HSE06 run on CaAu2S2 [I4_1/amd] (remark: with a line 78% as strong at 116 cm⁻¹) finished: position of the strongest Raman peak (HSE06) = 355 cm-1
r²SCAN run on Na2CdPb [F-43m] finished: phonon-limited resistivity at 300 K along the most conductive direction (r2SCAN) = 22.41 uOhm cm
isotropic Eliashberg theory in r2SCAN run on TiTaN [P3m1] finished: r2SCAN superconducting transition temperature from isotropic Eliashberg theory = 0.0 K
Boltzmann equation in r2SCAN+U run on BaBi3Fe3TiO12 [R3] (remark: without scattering by spins) finished: κ_lat anisotropy ratio (max/min) at 300 K from BTE calculations using r2SCAN with a Hubbard U correction = 1.10, smallest principal value of the lattice thermal conductivity tensor at 300 K from the Boltzmann transport equation with r²SCAN+U = 1.84 W/m-K, mean phonon thermal conductivity κ_ph at 300 K calculated using r2SCAN with a Hubbard U correction = 1.91 W/m-K